formula	space group	functional	remark	energy of mixing from Ba2AuO2I and Sr2AuO2I in the R-3m structure [meV/atom]
BaSr3Au2O4I2	Cm	HSEsol	doubtful: it includes the strain energy of another functional's geometry	5.459